DFT results

We ran r²SCAN on Nb3Mn3N (I41md) and found that its bulk modulus K is 156 GPa.
We ran r²SCAN on orthorhombic Sc2 Sn5 (Pmmn) and found that its bulk modulus K is 67 GPa.
We ran r2SCAN+rVV10 on BaSrPd2As2 (P-3m1) and found that its bulk modulus K is 71 GPa.
When hexagonal Ba4 Ga5 (P63/mmc) is calculated with r²SCAN, the bulk modulus K is 30 GPa.
We ran r2SCAN+rVV10 on hexagonal In1 Mo3 Se3 (P63/m) and found that its bulk modulus K is 46 GPa.
When trigonal B1 Sb6 Zr10 (P-31m) is calculated with r²SCAN, the bulk modulus K is 122 GPa.
When orthorhombic Ni1 Sn2 Sr1 (Cmcm) is calculated with r²SCAN, the bulk modulus K is 64 GPa.
When trigonal Fe2 O9 Sr3 Zr1 (P-3m1) is calculated with r2SCAN+U, the bulk modulus K is 160 GPa.